Calculated properties

gas-phase ion-pair formation e⁻ + MoOCl(OiPr) → MoOCl⁻ + OiPr⁺ (rearranged) + e⁻ by CCSD(T)//ωB97X-D3(BJ) (remark: not checked against measurements; some of this molecule's thresholds have a large triples correction; a ground state's spin is unsure) → E_th (thermochemical, 0 K) 8.45 eV
dissociative electron attachment to gas-phase La(NCO)3 forming NCO⁻ and La(NCO)2 by ωB97M-V//ωB97X-D3(BJ) (remark: not checked against measurements) → E_th (thermochemical, 0 K) 1.80 eV
the gas-phase dissociative ionization e⁻ + La(NEtMe)2(OH) → La(NEtMe)(OH) + NEtMe⁺ (rearranged) + 2 e⁻ by r2SCAN-D4//ωB97X-D3(BJ) (remark: not checked against measurements) → E_th (thermochemical, 0 K) 8.47 eV
gas-phase dissociative ionization e⁻ + CoH(chd) → CoH⁺ + chd + 2 e⁻, chd: 1,3-cyclohexadiene by CCSD(T)//ωB97X-D3(BJ) (remark: not checked against measurements; a large triples correction; spin-contaminated) → E_th (thermochemical, 0 K) 9.90 eV
gas-phase ion-pair formation e⁻ + Co(C2Me2)(CO)2(NO) → Co(C2Me2)(CO)(NO)⁻ + CO⁺ + e⁻, C2Me2: 2-butyne by ωB97M-V//ωB97X-D3(BJ) (remark: not checked against measurements; the double hybrid and the other functionals disagree; spin-contaminated) → E_th (thermochemical, 0 K) 14.15 eV
gas-phase dissociative electron attachment e⁻ + PH(NEt2)2 → P(NEt2)2⁻ + H by r2SCAN-D4//ωB97X-D3(BJ) (remark: not checked against measurements) → E_th (thermochemical, 0 K) 2.53 eV
the gas-phase dissociative ionization e⁻ + SbCl3(NMe3) → SbCl2(NMe3) + Cl⁺ + 2 e⁻ by PBE0-D3(BJ)//ωB97X-D3(BJ) (remark: not checked against measurements) → E_th (thermochemical, 0 K) 16.45 eV
gas-phase dissociative electron attachment e⁻ + Ru(CO)2(tBu-dad) → Ru(CO)(tBu-dad)⁻ + CO, tBu-dad: 1,4-di-tert-butyl-1,4-diazabutadiene by r2SCAN-D4//ωB97X-D3(BJ) (remark: not checked against measurements; a ground state's spin is unsure) → E_th (thermochemical, 0 K) 1.12 eV
gas-phase dissociative ionization e⁻ + PtMe2(PMe3) → PtMe2 + PMe3⁺ + 2 e⁻ by ωB97M-V//ωB97X-D3(BJ) (remark: not checked against measurements) → E_th (thermochemical, 0 K) 9.54 eV
the gas-phase ion-pair formation e⁻ + P(OEt)3 → P(OEt)2⁺ + OEt⁻ + e⁻ by CCSD(T)//ωB97X-D3(BJ) (remark: not checked against measurements) → E_th (thermochemical, 0 K) 8.58 eV
gas-phase dissociative electron attachment e⁻ + Te(NEt2)(OH) → Te(OH)⁻ + NEt2 by CCSD(T)//ωB97X-D3(BJ) (remark: not checked against measurements) → E_th (thermochemical, 0 K) 0.23 eV
gas-phase dissociative ionization e⁻ + PdCp2 → PdCp + Cp⁺ + 2 e⁻ by PBE0-D3(BJ)//ωB97X-D3(BJ) (remark: not checked against measurements; a ground state's spin is unsure; a structure keeps a stray imaginary mode) → E_th (thermochemical, 0 K) 10.73 eV
the gas-phase dissociative ionization e⁻ + SeH(NEt2) → Se(NEt2) + H⁺ + 2 e⁻ by B2GP-PLYP-D3(BJ)//ωB97X-D3(BJ) (remark: not checked against measurements) → E_th (thermochemical, 0 K) 16.16 eV
gas-phase ion-pair formation e⁻ + AsCl2(NHtBu) → AsCl(NHtBu)⁺ + Cl⁻ + e⁻ by CCSD(T)//ωB97X-D3(BJ) (remark: not checked against measurements) → E_th (thermochemical, 0 K) 6.50 eV
gas-phase ion-pair formation e⁻ + MnCp(CO)2(OH2) → Mn(CO)2(OH2)⁺ + Cp⁻ + e⁻ by PBE0-D3(BJ)//ωB97X-D3(BJ) (remark: not checked against measurements) → E_th (thermochemical, 0 K) 7.45 eV
gas-phase dissociative ionization e⁻ + InMe2(iPr-amd) → InMe2⁺ + iPr-amd + 2 e⁻, iPr-amd: N,N'-diisopropylacetamidinato by PBE0-D3(BJ)//ωB97X-D3(BJ) (remark: not checked against measurements) → E_th (thermochemical, 0 K) 9.42 eV
reaction FeCl2(CO)2(g) + e⁻ → FeCl(CO)2⁺(g) + Cl(g) + 2e⁻ by CCSD(T)//ωB97X-D3(BJ) (remark: not checked against measurements) → E_th (thermochemical, 0 K) 11.20 eV
gas-phase dissociative electron attachment e⁻ + Ni(OH)(iPr-amd) → Ni(OH)⁻ + iPr-amd, iPr-amd: N,N'-diisopropylacetamidinato by B2GP-PLYP-D3(BJ)//ωB97X-D3(BJ) (remark: not checked against measurements; a ground state's spin is unsure) → E_th (thermochemical, 0 K) 3.14 eV
gas-phase dissociative electron attachment e⁻ + Sn(OEt)4 → Sn(OEt)3 + OEt⁻ by PBE0-D3(BJ)//ωB97X-D3(BJ) (remark: not checked against measurements) → E_th (thermochemical, 0 K) 1.48 eV
gas-phase dissociative ionization e⁻ + Sn(NMe2)3 → Sn(NMe2)2 + NMe2⁺ (rearranged) + 2 e⁻ by r2SCAN-D4//ωB97X-D3(BJ) (remark: not checked against measurements) → E_th (thermochemical, 0 K) 6.81 eV
gas-phase dissociative ionization e⁻ + PMe2(OiPr) → PMe2⁺ + OiPr + 2 e⁻ by B2GP-PLYP-D3(BJ)//ωB97X-D3(BJ) (remark: not checked against measurements) → E_th (thermochemical, 0 K) 11.58 eV
gas-phase dissociative ionization e⁻ + AsMe2(tBu) → AsMe2 + tBu⁺ + 2 e⁻ by B2GP-PLYP-D3(BJ)//ωB97X-D3(BJ) (remark: not checked against measurements) → E_th (thermochemical, 0 K) 9.14 eV
gas-phase ion-pair formation e⁻ + Si(OH)(OEt)2 → Si(OEt)2⁺ + OH⁻ + e⁻ by CCSD(T)//ωB97X-D3(BJ) (remark: not checked against measurements) → E_th (thermochemical, 0 K) 9.97 eV
the gas-phase dissociative electron attachment e⁻ + AlMe2(NC4H8) → AlMe2 + NC4H8⁻, ligand: pyrrolidino by r2SCAN-D4//ωB97X-D3(BJ) (remark: not checked against measurements) → E_th (thermochemical, 0 K) 3.27 eV
gas-phase dissociative electron attachment e⁻ + GaMe2(nBu) → GaMe2 + nBu⁻ by CCSD(T)//ωB97X-D3(BJ) (remark: not checked against measurements) → E_th (thermochemical, 0 K) 3.13 eV
gas-phase ion-pair formation e⁻ + Zr(NMe2)(OH) → Zr(OH)⁻ + NMe2⁺ (rearranged) + e⁻ by ωB97M-V//ωB97X-D3(BJ) (remark: not checked against measurements; a ground state's spin is unsure; spin-contaminated) → E_th (thermochemical, 0 K) 8.99 eV
gas-phase ion-pair formation e⁻ + GaCl2(iPr-amd) → GaCl2⁻ + iPr-amd⁺ (rearranged) + e⁻, iPr-amd: N,N'-diisopropylacetamidinato by B2GP-PLYP-D3(BJ)//ωB97X-D3(BJ) (remark: not checked against measurements) → E_th (thermochemical, 0 K) 6.87 eV
gas-phase dissociative ionization e⁻ + Sb(NHMe)3 → Sb(NHMe)2 + NHMe⁺ (rearranged) + 2 e⁻ by ωB97M-V//ωB97X-D3(BJ) (remark: not checked against measurements) → E_th (thermochemical, 0 K) 8.54 eV
the gas-phase dissociative ionization e⁻ + Mg(NH2)(OtBu) → Mg(OtBu)⁺ (rearranged) + NH2 + 2 e⁻ by CCSD(T)//ωB97X-D3(BJ) (remark: not checked against measurements) → E_th (thermochemical, 0 K) 10.66 eV
gas-phase dissociative electron attachment e⁻ + P(OH)(OiPr)2 → P(OiPr)2 + OH⁻ by B2GP-PLYP-D3(BJ)//ωB97X-D3(BJ) (remark: not checked against measurements) → E_th (thermochemical, 0 K) 2.64 eV
gas-phase ion-pair formation e⁻ + ScH(tBu)2 → ScH(tBu)⁺ + tBu⁻ + e⁻ by B2GP-PLYP-D3(BJ)//ωB97X-D3(BJ) (remark: not checked against measurements) → E_th (thermochemical, 0 K) 8.37 eV
gas-phase dissociative electron attachment e⁻ + Cu(nacnac)(PF3) → Cu(PF3)⁻ + nacnac, nacnac: N,N'-dimethyl-2,4-pentanediiminato by PBE0-D3(BJ)//ωB97X-D3(BJ) (remark: not checked against measurements) → E_th (thermochemical, 0 K) 3.03 eV